Relaxed structures from a DFT study of Co(acac)3 adsorbed on Si-terminated CoSi2(111) precovered with 6.1 H per nm²

They can include metastable forms and reference structures, such as a clean host or a free molecule. Learned potentials proposed many of the starting structures, and made any amorphous part.

A slab (Co48H9Si96), relaxed in rev-vdW-DF2 with the first 72 atoms held:
153
Lattice="13.1029 0 0 -6.5515 11.3475 0 0 0 25" pbc="T T F"
Si 4.368 0 6
Si 10.919 0 6
Si 1.092 1.891 6
Si 7.643 1.891 6
Si -2.184 3.783 6
Si 4.368 3.783 6
Si 1.092 5.674 6
Si 7.643 5.674 6
Si -2.184 7.565 6
Si 4.368 7.565 6
Si -5.46 9.456 6
Si 1.092 9.456 6
Co 2.184 0 6.772
Co 8.735 0 6.772
Co -1.092 1.891 6.772
Co 5.46 1.891 6.772
Co 2.184 3.783 6.772
Co 8.735 3.783 6.772
Co -1.092 5.674 6.772
Co 5.459 5.674 6.772
Co -4.368 7.565 6.772
Co 2.184 7.565 6.772
Co -1.092 9.456 6.772
Co 5.459 9.456 6.772
Si 0 0 7.544
Si 6.551 0 7.544
Si 3.276 1.891 7.544
Si 9.827 1.891 7.544
Si 0 3.783 7.544
Si 6.551 3.783 7.544
Si -3.276 5.674 7.544
Si 3.276 5.674 7.544
Si 0 7.565 7.544
Si 6.551 7.565 7.544
Si -3.276 9.456 7.544
Si 3.276 9.456 7.544
Si 2.184 0 9.088
Si 8.735 0 9.088
Si -1.092 1.891 9.088
Si 5.46 1.891 9.088
Si 2.184 3.783 9.088
Si 8.735 3.783 9.088
Si -1.092 5.674 9.088
Si 5.459 5.674 9.088
Si -4.368 7.565 9.088
Si 2.184 7.565 9.088
Si -1.092 9.456 9.088
Si 5.459 9.456 9.088
Co 0 0 9.861
Co 6.551 0 9.861
Co 3.276 1.891 9.861
Co 9.827 1.891 9.861
Co 0 3.783 9.861
Co 6.551 3.783 9.861
Co -3.276 5.674 9.861
Co 3.276 5.674 9.861
Co 0 7.565 9.861
Co 6.551 7.565 9.861
Co -3.276 9.456 9.861
Co 3.276 9.456 9.861
Si 4.368 0 10.633
Si 10.919 0 10.633
Si 1.092 1.891 10.633
Si 7.643 1.891 10.633
Si -2.184 3.783 10.633
Si 4.368 3.783 10.633
Si 1.092 5.674 10.633
Si 7.643 5.674 10.633
Si -2.184 7.565 10.633
Si 4.368 7.565 10.633
Si -5.46 9.456 10.633
Si 1.092 9.456 10.633
Si 0.004 0.007 12.17
Si 6.549 0.001 12.175
Si 3.278 1.89 12.175
Si 9.84 1.901 12.173
Si 0.021 3.789 12.162
Si 6.555 3.789 12.176
Si -3.264 5.678 12.174
Si 3.278 5.69 12.173
Si 0.004 7.572 12.17
Si 6.549 7.577 12.174
Si -3.281 9.447 12.164
Si 3.271 9.478 12.162
Co 7.653 1.89 12.939
Co -2.162 3.79 12.946
Co 4.361 3.791 12.939
Co 7.652 5.689 12.938
Co 4.363 7.587 12.946
Co -2.188 11.34 12.945
Co 10.929 0.016 12.964
Co 1.1 1.89 12.964
Co 1.1 5.69 12.964
Co -2.173 7.563 12.963
Co 1.086 9.463 12.964
Co 7.636 9.464 12.963
Si 8.739 0.009 13.719
Si -1.079 1.903 13.729
Si 5.463 1.897 13.688
Si 2.19 3.79 13.719
Si 8.741 3.79 13.69
Si -1.079 5.676 13.729
Si 5.463 5.683 13.69
Si -4.365 7.569 13.716
Si 2.188 7.582 13.729
Si -1.097 9.457 13.726
Si 5.455 9.469 13.729
Si -4.364 11.344 13.726
Si 4.377 0.016 15.213
Si 10.931 0.038 15.233
Si 1.12 1.866 15.233
Si 7.652 1.881 15.23
Si 4.355 3.785 15.23
Si 10.904 3.784 15.213
Si 1.119 5.703 15.233
Si 7.651 5.687 15.229
Si -2.171 7.53 15.232
Si 4.377 7.553 15.213
Si 1.056 9.468 15.233
Si 7.607 9.45 15.232
Co 5.462 1.895 16.012
Co 8.735 3.785 16.014
Co 5.462 5.675 16.014
Co -1.088 1.899 16.144
Co 2.159 3.785 16.105
Co -1.089 5.671 16.144
Co -4.353 7.591 16.102
Co 2.188 7.572 16.144
Co -1.096 9.459 16.142
Co 5.456 9.458 16.144
Co -4.363 11.345 16.142
Co 2.198 11.327 16.105
Si 0.002 0.003 16.625
Si 6.546 0.055 16.637
Si 3.326 1.914 16.637
Si 9.789 1.926 16.639
Si 0 3.785 16.616
Si 9.788 5.647 16.635
Si 3.325 5.657 16.639
Si 6.548 7.517 16.635
Si 0.002 7.568 16.625
Si -3.273 9.46 16.613
Si 3.278 9.458 16.616
Si 6.553 3.786 16.665
H 1.439 3.784 17.541
H -3.995 8.211 17.538
H 2.557 10.703 17.541
H -0.697 2.56 17.56
H -0.699 5.008 17.56
H 2.565 8.241 17.56
H -1.865 9.45 17.558
H 4.687 9.464 17.56
H -3.987 10.674 17.558

A slab (Co48H9Si96), relaxed in rev-vdW-DF2 with the first 72 atoms held:
153
Lattice="13.1029 0 0 -6.5515 11.3475 0 0 0 25" pbc="T T F"
Si 4.368 0 6
Si 10.919 0 6
Si 1.092 1.891 6
Si 7.643 1.891 6
Si -2.184 3.783 6
Si 4.368 3.783 6
Si 1.092 5.674 6
Si 7.643 5.674 6
Si -2.184 7.565 6
Si 4.368 7.565 6
Si -5.46 9.456 6
Si 1.092 9.456 6
Co 2.184 0 6.772
Co 8.735 0 6.772
Co -1.092 1.891 6.772
Co 5.46 1.891 6.772
Co 2.184 3.783 6.772
Co 8.735 3.783 6.772
Co -1.092 5.674 6.772
Co 5.459 5.674 6.772
Co -4.368 7.565 6.772
Co 2.184 7.565 6.772
Co -1.092 9.456 6.772
Co 5.459 9.456 6.772
Si 0 0 7.544
Si 6.551 0 7.544
Si 3.276 1.891 7.544
Si 9.827 1.891 7.544
Si 0 3.783 7.544
Si 6.551 3.783 7.544
Si -3.276 5.674 7.544
Si 3.276 5.674 7.544
Si 0 7.565 7.544
Si 6.551 7.565 7.544
Si -3.276 9.456 7.544
Si 3.276 9.456 7.544
Si 2.184 0 9.088
Si 8.735 0 9.088
Si -1.092 1.891 9.088
Si 5.46 1.891 9.088
Si 2.184 3.783 9.088
Si 8.735 3.783 9.088
Si -1.092 5.674 9.088
Si 5.459 5.674 9.088
Si -4.368 7.565 9.088
Si 2.184 7.565 9.088
Si -1.092 9.456 9.088
Si 5.459 9.456 9.088
Co 0 0 9.861
Co 6.551 0 9.861
Co 3.276 1.891 9.861
Co 9.827 1.891 9.861
Co 0 3.783 9.861
Co 6.551 3.783 9.861
Co -3.276 5.674 9.861
Co 3.276 5.674 9.861
Co 0 7.565 9.861
Co 6.551 7.565 9.861
Co -3.276 9.456 9.861
Co 3.276 9.456 9.861
Si 4.368 0 10.633
Si 10.919 0 10.633
Si 1.092 1.891 10.633
Si 7.643 1.891 10.633
Si -2.184 3.783 10.633
Si 4.368 3.783 10.633
Si 1.092 5.674 10.633
Si 7.643 5.674 10.633
Si -2.184 7.565 10.633
Si 4.368 7.565 10.633
Si -5.46 9.456 10.633
Si 1.092 9.456 10.633
Si -0.001 0.001 12.175
Si 6.555 0.005 12.171
Si 3.288 1.899 12.173
Si 9.831 1.889 12.175
Si 0.006 3.791 12.177
Si 6.573 3.788 12.162
Si -3.271 5.691 12.172
Si 3.288 5.677 12.174
Si -0.002 7.579 12.174
Si 6.556 7.572 12.168
Si 3.269 9.448 12.167
Si -3.277 9.478 12.161
Co 1.104 1.89 12.939
Co -2.189 3.793 12.937
Co 4.389 3.788 12.943
Co 1.102 5.691 12.94
Co -2.188 7.588 12.948
Co 4.363 11.338 12.95
Co 4.377 0.015 12.967
Co 7.652 1.889 12.963
Co 7.655 5.69 12.959
Co 4.376 7.564 12.96
Co -5.459 9.464 12.96
Co 1.085 9.464 12.967
Si 2.187 0.009 13.724
Si -1.087 1.898 13.685
Si 5.472 1.903 13.731
Si 2.191 3.79 13.691
Si 8.743 3.788 13.717
Si -1.087 5.684 13.691
Si 5.473 5.676 13.721
Si -4.363 7.584 13.729
Si 2.186 7.572 13.722
Si -1.096 9.469 13.732
Si 5.459 9.456 13.72
Si 2.186 11.343 13.731
Si 4.371 0.039 15.237
Si 10.934 0.013 15.223
Si 1.098 1.884 15.231
Si 7.665 1.872 15.23
Si 4.352 3.784 15.21
Si 10.904 3.791 15.227
Si 1.101 5.689 15.232
Si 7.681 5.687 15.22
Si 4.382 7.526 15.228
Si -2.181 7.551 15.216
Si 1.068 9.455 15.244
Si 7.616 9.464 15.226
Co -1.09 1.906 16.004
Co 2.187 3.787 16.015
Co -1.089 5.679 16.015
Co 8.726 0.013 16.147
Co 5.456 1.899 16.147
Co 8.713 3.783 16.105
Co 5.47 5.668 16.125
Co 2.199 7.59 16.116
Co -1.101 9.457 16.145
Co 5.439 9.464 16.128
Co -4.366 11.326 16.118
Co 8.726 7.567 16.154
Si 6.544 0.003 16.627
Si -0.028 0.063 16.638
Si 3.231 1.925 16.646
Si 9.882 1.914 16.642
Si 6.551 3.785 16.612
Si 3.241 5.649 16.635
Si -3.225 5.659 16.646
Si -0.004 7.521 16.64
Si 6.542 7.566 16.613
Si -3.279 9.454 16.615
Si 3.285 9.478 16.612
Si 0.002 3.79 16.665
H 7.99 3.782 17.539
H 5.86 5.027 17.548
H 2.562 8.241 17.547
H -3.982 10.7 17.548
H 5.848 2.568 17.56
H -4.002 8.234 17.563
H 5.765 8.797 17.551
H -1.868 9.456 17.56
H 2.559 10.69 17.563

A slab (Co48H9Si96), relaxed in rev-vdW-DF2 with the first 72 atoms held:
153
Lattice="13.1029 0 0 -6.5515 11.3475 0 0 0 25" pbc="T T F"
Si 4.368 0 6
Si 10.919 0 6
Si 1.092 1.891 6
Si 7.643 1.891 6
Si -2.184 3.783 6
Si 4.368 3.783 6
Si 1.092 5.674 6
Si 7.643 5.674 6
Si -2.184 7.565 6
Si 4.368 7.565 6
Si -5.46 9.456 6
Si 1.092 9.456 6
Co 2.184 0 6.772
Co 8.735 0 6.772
Co -1.092 1.891 6.772
Co 5.46 1.891 6.772
Co 2.184 3.783 6.772
Co 8.735 3.783 6.772
Co -1.092 5.674 6.772
Co 5.459 5.674 6.772
Co -4.368 7.565 6.772
Co 2.184 7.565 6.772
Co -1.092 9.456 6.772
Co 5.459 9.456 6.772
Si 0 0 7.544
Si 6.551 0 7.544
Si 3.276 1.891 7.544
Si 9.827 1.891 7.544
Si 0 3.783 7.544
Si 6.551 3.783 7.544
Si -3.276 5.674 7.544
Si 3.276 5.674 7.544
Si 0 7.565 7.544
Si 6.551 7.565 7.544
Si -3.276 9.456 7.544
Si 3.276 9.456 7.544
Si 2.184 0 9.088
Si 8.735 0 9.088
Si -1.092 1.891 9.088
Si 5.46 1.891 9.088
Si 2.184 3.783 9.088
Si 8.735 3.783 9.088
Si -1.092 5.674 9.088
Si 5.459 5.674 9.088
Si -4.368 7.565 9.088
Si 2.184 7.565 9.088
Si -1.092 9.456 9.088
Si 5.459 9.456 9.088
Co 0 0 9.861
Co 6.551 0 9.861
Co 3.276 1.891 9.861
Co 9.827 1.891 9.861
Co 0 3.783 9.861
Co 6.551 3.783 9.861
Co -3.276 5.674 9.861
Co 3.276 5.674 9.861
Co 0 7.565 9.861
Co 6.551 7.565 9.861
Co -3.276 9.456 9.861
Co 3.276 9.456 9.861
Si 4.368 0 10.633
Si 10.919 0 10.633
Si 1.092 1.891 10.633
Si 7.643 1.891 10.633
Si -2.184 3.783 10.633
Si 4.368 3.783 10.633
Si 1.092 5.674 10.633
Si 7.643 5.674 10.633
Si -2.184 7.565 10.633
Si 4.368 7.565 10.633
Si -5.46 9.456 10.633
Si 1.092 9.456 10.633
Si 0.006 0.002 12.175
Si 6.559 0.012 12.174
Si 3.281 1.899 12.161
Si 9.826 1.898 12.175
Si 0.007 3.794 12.174
Si 6.558 3.785 12.175
Si -3.271 5.682 12.161
Si 3.275 5.68 12.175
Si 0.007 7.567 12.175
Si 6.559 7.577 12.174
Si -3.277 9.463 12.175
Si 3.281 9.463 12.161
Co 4.372 0.008 12.944
Co 10.924 0.008 12.945
Co 1.097 1.899 12.944
Co -2.179 3.79 12.944
Co 4.372 3.79 12.945
Co 7.648 5.681 12.944
Co -2.179 7.573 12.945
Co 4.372 7.573 12.944
Co 1.097 9.464 12.944
Co 7.648 1.898 12.978
Co 1.097 5.681 12.978
Co -5.455 9.463 12.978
Si 2.189 0.008 13.72
Si 8.741 0.005 13.721
Si -1.087 1.899 13.702
Si 5.463 1.898 13.721
Si 2.189 3.788 13.721
Si 8.741 3.791 13.72
Si -1.089 5.681 13.721
Si 5.464 5.682 13.702
Si -4.362 7.571 13.721
Si 2.189 7.573 13.72
Si -1.087 9.464 13.702
Si 5.463 9.464 13.721
Si 10.928 0.015 15.21
Si 1.078 1.894 15.208
Si -2.174 3.771 15.208
Si 4.377 3.797 15.21
Si 7.63 5.675 15.208
Si -2.174 7.58 15.21
Si 4.378 7.553 15.208
Si 1.078 9.458 15.209
Si -2.174 11.336 15.209
Si 7.646 1.894 15.277
Si 1.094 5.676 15.277
Si -5.457 9.459 15.277
Co 2.193 0.014 16.115
Co -1.089 1.894 16.059
Co 5.449 1.893 16.116
Co 2.192 3.774 16.116
Co 8.744 3.796 16.115
Co -1.102 5.675 16.116
Co 5.462 5.676 16.06
Co -4.36 7.556 16.115
Co 2.193 7.578 16.115
Co -1.09 9.458 16.06
Co 5.449 9.459 16.116
Co 2.192 11.339 16.116
Si -0.007 0.02 16.635
Si 3.278 1.894 16.601
Si 9.85 1.894 16.635
Si -0.007 3.769 16.632
Si 6.545 3.803 16.635
Si -3.273 5.677 16.601
Si 3.299 5.677 16.635
Si -0.007 7.585 16.635
Si 6.544 7.551 16.632
Si -3.253 9.46 16.635
Si 3.278 9.459 16.6
Si -0.008 11.333 16.632
H 2.563 0.657 17.541
H 4.702 1.896 17.542
H 2.558 3.126 17.542
H 9.115 4.438 17.541
H -1.848 5.678 17.542
H 9.111 6.906 17.541
H 2.564 8.222 17.541
H 4.705 9.462 17.542
H 2.56 10.69 17.541

A slab (Co48H9Si96), relaxed in rev-vdW-DF2 with the first 72 atoms held:
153
Lattice="13.1029 0 0 -6.5515 11.3475 0 0 0 25" pbc="T T F"
Si 4.368 0 6
Si 10.919 0 6
Si 1.092 1.891 6
Si 7.643 1.891 6
Si -2.184 3.783 6
Si 4.368 3.783 6
Si 1.092 5.674 6
Si 7.643 5.674 6
Si -2.184 7.565 6
Si 4.368 7.565 6
Si -5.46 9.456 6
Si 1.092 9.456 6
Co 2.184 0 6.772
Co 8.735 0 6.772
Co -1.092 1.891 6.772
Co 5.46 1.891 6.772
Co 2.184 3.783 6.772
Co 8.735 3.783 6.772
Co -1.092 5.674 6.772
Co 5.459 5.674 6.772
Co -4.368 7.565 6.772
Co 2.184 7.565 6.772
Co -1.092 9.456 6.772
Co 5.459 9.456 6.772
Si 0 0 7.544
Si 6.551 0 7.544
Si 3.276 1.891 7.544
Si 9.827 1.891 7.544
Si 0 3.783 7.544
Si 6.551 3.783 7.544
Si -3.276 5.674 7.544
Si 3.276 5.674 7.544
Si 0 7.565 7.544
Si 6.551 7.565 7.544
Si -3.276 9.456 7.544
Si 3.276 9.456 7.544
Si 2.184 0 9.088
Si 8.735 0 9.088
Si -1.092 1.891 9.088
Si 5.46 1.891 9.088
Si 2.184 3.783 9.088
Si 8.735 3.783 9.088
Si -1.092 5.674 9.088
Si 5.459 5.674 9.088
Si -4.368 7.565 9.088
Si 2.184 7.565 9.088
Si -1.092 9.456 9.088
Si 5.459 9.456 9.088
Co 0 0 9.861
Co 6.551 0 9.861
Co 3.276 1.891 9.861
Co 9.827 1.891 9.861
Co 0 3.783 9.861
Co 6.551 3.783 9.861
Co -3.276 5.674 9.861
Co 3.276 5.674 9.861
Co 0 7.565 9.861
Co 6.551 7.565 9.861
Co -3.276 9.456 9.861
Co 3.276 9.456 9.861
Si 4.368 0 10.633
Si 10.919 0 10.633
Si 1.092 1.891 10.633
Si 7.643 1.891 10.633
Si -2.184 3.783 10.633
Si 4.368 3.783 10.633
Si 1.092 5.674 10.633
Si 7.643 5.674 10.633
Si -2.184 7.565 10.633
Si 4.368 7.565 10.633
Si -5.46 9.456 10.633
Si 1.092 9.456 10.633
Si -0.002 0.001 12.172
Si 6.555 0.006 12.17
Si 3.277 1.897 12.175
Si 9.824 1.899 12.17
Si 0.002 3.786 12.177
Si 6.567 3.791 12.163
Si -3.268 5.684 12.175
Si 3.284 5.673 12.172
Si 0.003 7.582 12.175
Si 6.558 7.569 12.173
Si -3.264 9.476 12.158
Si 3.274 9.458 12.169
Co 10.912 0.013 12.945
Co 4.38 3.785 12.945
Co 1.1 5.688 12.937
Co -2.182 7.586 12.946
Co 4.374 7.559 12.947
Co -5.446 9.459 12.938
Co 4.378 0.015 12.966
Co 1.091 1.888 12.953
Co 7.647 1.892 12.963
Co -2.186 3.786 12.955
Co 7.654 5.688 12.963
Co 1.09 9.47 12.969
Si 2.187 0.005 13.72
Si 8.738 0.001 13.732
Si -1.091 1.898 13.72
Si 5.466 1.903 13.729
Si 2.184 3.787 13.696
Si 8.739 3.791 13.723
Si -1.086 5.684 13.693
Si 5.468 5.674 13.723
Si -4.357 7.577 13.725
Si 2.19 7.573 13.717
Si -1.089 9.47 13.735
Si 5.461 9.461 13.687
Si 4.374 0.035 15.236
Si 10.93 0.018 15.214
Si 1.09 1.871 15.239
Si 7.654 1.87 15.229
Si 4.343 3.782 15.213
Si 10.915 3.784 15.247
Si 1.102 5.696 15.224
Si 7.658 5.716 15.235
Si 4.386 7.53 15.222
Si -2.176 7.56 15.213
Si 7.634 9.435 15.198
Si 1.085 9.456 15.25
Co 2.172 3.777 16.026
Co -1.093 5.687 16.018
Co 5.458 9.464 16.013
Co -1.097 1.908 16.119
Co 5.456 1.896 16.148
Co 8.709 3.788 16.108
Co 5.456 5.66 16.125
Co -4.364 7.569 16.148
Co 2.197 7.587 16.105
Co -1.094 9.462 16.145
Co -4.37 11.324 16.114
Co 8.738 0.012 16.157
Si 6.553 0.004 16.634
Si 3.235 1.919 16.634
Si 9.832 1.921 16.621
Si 6.544 3.788 16.612
Si 3.235 5.65 16.636
Si -3.231 5.663 16.639
Si 0 7.527 16.638
Si 6.516 7.6 16.637
Si -3.276 9.456 16.618
Si 3.343 9.459 16.642
Si 6.532 11.323 16.623
Si 0.008 3.835 16.661
H -0.694 1.277 17.538
H 7.982 3.803 17.54
H 2.582 8.206 17.536
H -4.001 10.697 17.545
H 5.851 2.564 17.56
H 5.848 5.022 17.551
H -3.981 8.235 17.564
H -1.861 9.466 17.56
H 2.57 10.664 17.559

A slab (C15Co49H30O6Si96), relaxed in rev-vdW-DF2 with the first 72 atoms held:
196
Lattice="13.1029 0 0 -6.5515 11.3475 0 0 0 32.5" pbc="T T F"
Si 4.368 0 6
Si 10.919 0 6
Si 1.092 1.891 6
Si 7.643 1.891 6
Si -2.184 3.783 6
Si 4.368 3.783 6
Si 1.092 5.674 6
Si 7.643 5.674 6
Si -2.184 7.565 6
Si 4.368 7.565 6
Si -5.46 9.456 6
Si 1.092 9.456 6
Co 2.184 0 6.772
Co 8.735 0 6.772
Co -1.092 1.891 6.772
Co 5.46 1.891 6.772
Co 2.184 3.783 6.772
Co 8.735 3.783 6.772
Co -1.092 5.674 6.772
Co 5.459 5.674 6.772
Co -4.368 7.565 6.772
Co 2.184 7.565 6.772
Co -1.092 9.456 6.772
Co 5.459 9.456 6.772
Si 0 0 7.544
Si 6.551 0 7.544
Si 3.276 1.891 7.544
Si 9.827 1.891 7.544
Si 0 3.783 7.544
Si 6.551 3.783 7.544
Si -3.276 5.674 7.544
Si 3.276 5.674 7.544
Si 0 7.565 7.544
Si 6.551 7.565 7.544
Si -3.276 9.456 7.544
Si 3.276 9.456 7.544
Si 2.184 0 9.088
Si 8.735 0 9.088
Si -1.092 1.891 9.088
Si 5.46 1.891 9.088
Si 2.184 3.783 9.088
Si 8.735 3.783 9.088
Si -1.092 5.674 9.088
Si 5.459 5.674 9.088
Si -4.368 7.565 9.088
Si 2.184 7.565 9.088
Si -1.092 9.456 9.088
Si 5.459 9.456 9.088
Co 0 0 9.861
Co 6.551 0 9.861
Co 3.276 1.891 9.861
Co 9.827 1.891 9.861
Co 0 3.783 9.861
Co 6.551 3.783 9.861
Co -3.276 5.674 9.861
Co 3.276 5.674 9.861
Co 0 7.565 9.861
Co 6.551 7.565 9.861
Co -3.276 9.456 9.861
Co 3.276 9.456 9.861
Si 4.368 0 10.633
Si 10.919 0 10.633
Si 1.092 1.891 10.633
Si 7.643 1.891 10.633
Si -2.184 3.783 10.633
Si 4.368 3.783 10.633
Si 1.092 5.674 10.633
Si 7.643 5.674 10.633
Si -2.184 7.565 10.633
Si 4.368 7.565 10.633
Si -5.46 9.456 10.633
Si 1.092 9.456 10.633
Si 6.545 0.021 12.162
Si 3.272 1.891 12.176
Si 9.831 1.897 12.171
Si 0.001 3.78 12.175
Si 6.563 3.792 12.174
Si -3.255 5.679 12.163
Si 3.279 5.68 12.176
Si -0.001 7.578 12.173
Si 6.563 7.567 12.174
Si -3.274 9.461 12.17
Si 3.272 9.467 12.175
Si 6.546 11.337 12.164
Co 1.085 1.882 12.946
Co 4.377 3.781 12.938
Co 1.084 5.681 12.938
Co 7.665 5.679 12.947
Co 4.376 7.578 12.938
Co 1.084 9.476 12.944
Co 4.36 0.004 12.963
Co 10.912 0.007 12.963
Co 7.653 1.908 12.96
Co -2.176 3.779 12.966
Co -2.177 7.581 12.965
Co -5.45 9.452 12.963
Si 2.178 -0.001 13.726
Si 8.728 0.012 13.724
Si 5.464 1.899 13.716
Si 12.012 1.886 13.73
Si 2.186 3.787 13.686
Si 8.748 3.792 13.732
Si -1.088 5.679 13.72
Si 5.466 5.679 13.692
Si -4.356 7.565 13.73
Si 2.186 7.573 13.687
Si -1.09 9.472 13.73
Si 5.461 9.46 13.717
Si 4.332 0.006 15.232
Si 10.879 0 15.233
Si 1.096 1.906 15.213
Si 7.658 1.929 15.231
Si -2.159 3.75 15.237
Si 4.378 3.771 15.229
Si 1.076 5.675 15.227
Si 7.627 5.673 15.214
Si -2.159 7.594 15.234
Si 4.376 7.572 15.228
Si 1.092 9.442 15.21
Si 7.654 9.418 15.232
Co 2.186 3.785 16.009
Co 5.461 5.671 16.02
Co 2.183 7.564 16.01
Co 2.178 0 16.142
Co 8.723 -0.001 16.126
Co 5.473 1.869 16.096
Co 8.742 3.786 16.148
Co -1.118 5.675 16.103
Co 8.735 7.561 16.146
Co 5.471 9.48 16.104
Co 12.01 1.886 16.15
Co -1.09 9.461 16.151
Si 0.001 0.001 16.61
Si 6.549 0.004 16.62
Si 3.27 1.94 16.621
Si 0.052 3.805 16.635
Si 6.519 3.809 16.643
Si 9.824 5.675 16.612
Si 0.048 7.547 16.642
Si 6.51 7.535 16.641
Si 3.266 9.409 16.607
Si -3.276 9.458 16.629
Si 9.819 1.885 16.661
Si 3.274 5.678 16.659
H 7.965 0.022 17.547
H 5.837 1.26 17.539
H -1.84 5.69 17.535
H 5.833 10.1 17.54
H -0.701 1.218 17.562
H 9.116 4.455 17.561
H -3.976 6.896 17.561
H -0.71 10.134 17.567
H -5.143 11.336 17.559
H 4.614 3.862 18.858
H -1.745 3.525 19.087
H 3.684 10.265 19.364
H 10.869 1.18 19.525
H 1.941 9.865 19.541
H 3.82 2.483 19.643
C 4.202 3.5 19.815
H -2.742 4.809 19.867
C 9.943 1.456 20.029
C 10.814 3.817 19.995
C 2.807 10.349 20.018
H 3.375 4.159 20.108
C 9.037 0.433 20.358
C 9.758 2.811 20.369
O 6.198 2.582 20.645
H -1.564 3.885 20.823
C 5.289 3.459 20.853
O 7.93 0.595 20.976
O 8.77 3.284 21.021
H 3.008 9.804 20.954
Co 7.528 2.183 21.924
C 5.243 4.358 21.93
H 4.418 5.067 21.959
O 6.181 1.214 22.816
C 6.199 4.421 22.949
O 8.955 1.737 23.08
O 7.199 3.634 23.08
H -1.743 10.43 23.586
C 6.401 0.487 23.842
H 5.212 6.109 23.891
C 6.102 5.482 24.015
H 7 6.116 23.979
C 8.827 0.95 24.079
H 10.888 0.37 24.172
C -1.368 11.113 24.363
C 7.64 0.322 24.48
H 4.385 0.495 24.565
C 10.1 0.722 24.855
H 6.081 5.006 25.007
H 10.442 1.678 25.279
H -1.153 10.543 25.274
H 1.127 11.018 25.351
H 3.414 11.343 25.664
